Calculated properties

revTPSS run on orthorhombic Ag1 Li1 Rh4 (#47), +2.4% shear, axes [010] and [001] finished: DOS within ~0.2 eV of E_F = 1.146 states/eV per atom
r²SCAN+D3(BJ) run on tetragonal Ga1 Li2 Te4 Tl1 (#82) finished: E_f = -0.63 eV/atom
r²SCAN-L run on Rh3Cd2Sb (P-3m1) finished: DOS within ~0.2 eV of E_F = 0.651 states/eV per atom
BEEF-vdW run on orthorhombic H1 Rh1 S2 (#31), ε_biax = -1% in the (010) plane finished: average volume per atom = 17.2 Å³ per atom
HSE run on tetragonal Ca1 Pt2 Zr1 (#123) finished: calculated E_gap = 0.00 eV
PET-OMat-S (machine-learned potential) run on tetragonal Al8 Co1 Fe1 Ti2 (#139) finished: G_Hill = 64.60 GPa, E_Hill = 163.9 GPa, elastic stiffness c11 = 195.3 GPa, elastic stiffness c12 = 77.73 GPa, elastic stiffness c13 = 93.27 GPa, elastic stiffness c33 = 149.0 GPa
HSE run on monoclinic Ag1 Al4 Co4 Ru1 (#10) finished: DOS within ~0.4 eV of E_F = 0.263 states/eV per atom, spin polarization near the Fermi level = 17.86 %, highest spin moment of any atom = 1.942 μ_B
HSE run on orthorhombic ordered In₀.₂₅Ga₀.₇₅P (#25) finished: calculated smallest valence-to-conduction band gap at the same k-point = 2.201 eV